First-principles data

magnesium metagermanate ilmenite | r²SCAN | E_f: -2.34 eV/atom [experiment: MgGeO3 (phase not stated): formation enthalpy -1208.3 kJ/mol (298 K)]
Mn4PdNi5 [Pmmm, orthorhombic] | LDA (remark: doubtful: it includes the strain energy of another functional's geometry) | E_f: 0.18 eV/atom
Nb4V2Mo3 [P-3m1, trigonal] | PET-OMat-S (machine-learned potential) | E_f: -0.04 eV/atom
Sc3AgAu2Al3 [P31c, trigonal] | r²SCAN | E_f: -0.69 eV/atom
NaLiZnSe2 [C2/m] | r²SCAN | E_f: -1.14 eV/atom
ordered Cd0.2Zn0.8O [I-4, tetragonal] | WC (remark: doubtful: it includes the strain energy of another functional's geometry) | E_f: -1.41 eV/atom
CaMgLa4Zn6 [I4/mmm, tetragonal] | HSE06 | E_f: -0.27 eV/atom
BaSrAg6In [P3m1, trigonal] | OFR2 | E_f: -0.21 eV/atom
In2GaAl2BAs6 [Cm] | r²SCAN | E_f: -0.31 eV/atom
Ba3ReO6 [I4/m, tetragonal] | PBEsol | E_f: -2.46 eV/atom
Y5ScIn2N2 [I4/mmm, tetragonal] | vdW-DF3-opt2 (remark: doubtful: it includes the strain energy of another functional's geometry) | E_f: -1.15 eV/atom
SrPb2O2Cl2 [C2/m] | r²SCAN (remark: doubtful: it includes the strain energy of another functional's geometry) | E_f: -1.92 eV/atom
PtGe2 (platinum digermanide) [P21/c, monoclinic] | PBEsol | E_f: -0.37 eV/atom
HfIrSn [Pnma, orthorhombic] | r²SCAN | E_f: -0.59 eV/atom
Sc2Pd2Sn [R-3m, rhombohedral] | HSE06 (remark: doubtful: it includes the strain energy of another functional's geometry) | E_f: -1.00 eV/atom
Y2Lu2As2SbBi [P2/m, monoclinic] | r²SCAN | E_f: -1.44 eV/atom